Simulation summary

- Mo2STe3 (No. 187), P3m1 site ordering, fraction of unlike pairs = 12%: PET-MAD-S 1.6 (machine-learned potential) (remark: doubtful: it includes the strain energy of another functional's geometry) energy relative to the P3m1 order with 22% unlike pairs 5.091 meV/atom